At the hybrid DFT (HSE06) level, CuSiB6 (Cmce, no. 64) shows a computed least direct gap of 1.97 eV.
At the HSE06+D3 level, BaLaAsO (P21/c) shows a net moment of 0.0 μB/atom.
At the DFT (r2SCAN) level, NiBi3Ge2Sb3O18 (P321, no. 150) shows an energy of formation of -1.5 eV/atom.
At the r2SCAN+rVV10 level, AlInSb2 (Pmc21, no. 26) shows a density of 5.04 g/cm³, an energy above competing phases of 12 meV/atom and a cohesive energy of 3.20 eV/atom.
According to DFT (r2SCAN), Al3Zn2Cd2Cu3Te8Se2 (C2, no. 5) has a net moment of 0.0 μB/atom.
According to DFT (r2SCAN), the (111) surface plane of lead(II) oxide (Im-3, no. 204) has an ionization energy of 5.2 eV.
At the r2SCAN+rVV10 level, Ga5V2 (P4/mbm, no. 127) shows a largest atomic moment of 1.70 μB, a magnetisation of 0.00 T, a size of the spin polarisation at Fermi level of 0.00 % and a lead of parallel spins over the best other order of -113 meV per magnetic atom.
According to DFT (r2SCAN), Pt5ScGe (P4/mmm, no. 123) has a density of 15.93 g/cm³, an energy above competing phases of 133 meV/atom, a cohesive energy of 5.91 eV/atom and a states at Fermi level of 0.32 per eV per atom.
At the r2SCAN+rVV10 level, Ag6Ge2SiS9 (Cc, no. 9) shows a shear modulus of 18 GPa and a Young's modulus of 47 GPa.
At the hybrid DFT (HSE06) level, Cr2Mo3O12 (Pbcn) shows a computed least direct gap of 4.14 eV.
At the DFT (r2SCAN) level, ZnRh2Fe (I4/mmm, no. 139) shows a shear modulus of 91 GPa and a Young's modulus of 237 GPa.
According to hybrid DFT (HSE06), MoV4TiO9 (P321, no. 150) has a computed band gap of 1.2 eV.
At the DFT (r2SCAN) level, the (331) surface plane of RuCoZr2 (Fm-3m, no. 225) shows a surface energy of 2.2 J/m2.
At the DFT (r2SCAN) level, Nd2La6O10NF (P2/m, no. 10) shows an energy of formation of -3.5 eV/atom.
At the DFT (r2SCAN) level, RhNi2O4 (Imma, no. 74) shows a net moment of 0.1 μB/atom.
According to DFT (r2SCAN), CuYH4 (P4/nbm, no. 125) has an energy of formation of -0.3 eV/atom.